{"formula": "tetragonal NaCa3Zn2", "sg": "P4mm, no. 99", "xc": "PBEsol+U", "DOS near EF (about ±0.2 eV) [states/eV per atom]": 0.727}
{"formula": "SnTe", "sg": "Cmc21", "experiment": "SnTe (Fm-3m): formation enthalpy = -60.7 kJ/mol (298 K)", "xc": "r²SCAN+rVV10", "E_f [eV per atom]": -0.26}
{"formula": "tetragonal Pt5Zn", "sg": "P4/mmm, no. 123", "xc": "DFT-LDA", "remark": "doubtful: it includes the strain energy of another functional's geometry", "E_f [eV per atom]": -0.17}
{"formula": "Ba2AuAs", "sg": "R3m", "xc": "MACE-MPA-0 (machine-learned potential)", "bulk modulus B [GPa]": 23}
{"formula": "orthorhombic TiNbGaAl", "sg": "Pmmm, no. 47", "case": "under biaxial strain of +2% in the (100) plane", "xc": "vdW-DF3-opt2", "mean atomic volume [Å3/atom]": 16.1}
{"formula": "ScTaAg8", "sg": "P4/m", "xc": "WC", "mean atomic volume [Å3/atom]": 17.0}
{"formula": "tetragonal Ca2SrHf2O7", "sg": "I4/mmm, no. 139", "xc": "HSE", "calculated bandgap [eV]": 5.11}
{"formula": "zincblende AlP", "experiment": "thermal conductivity = 90 W/(m K) (300 K)", "xc": "PET-OMat-S+D3(BJ) (machine-learned potential)", "mean κ_lat (T = 300 K) [W/m·K]": 93.12, "isotropic average of the lattice thermal conductivity tensor at 300 K in the absence of isotopic disorder [W/m·K]": 93.12}
{"formula": "tetragonal Hf2CuSn", "sg": "P4/mmm, no. 123", "xc": "DFT-LDA", "mean atomic volume [Å3/atom]": 18.0}
{"formula": "cubic Cu6InSn", "sg": "Fm-3m, no. 225", "case": "constrained to the Ag6InSn lattice", "xc": "GGA-PBEsol", "calculated bandgap [eV]": 0.00}
{"formula": "monoclinic Cu2CdSiS2Te2", "sg": "C2, no. 5", "case": "-2% [001] uniaxial strain", "xc": "HSE", "mean atomic volume [Å3/atom]": 23.4}
{"formula": "monoclinic YScAl2N4", "sg": "P2/m, no. 10", "case": "under biaxial strain of +1.2% in the (001) plane", "xc": "SCAN", "calculated direct gap Eg,dir [eV]": 1.161}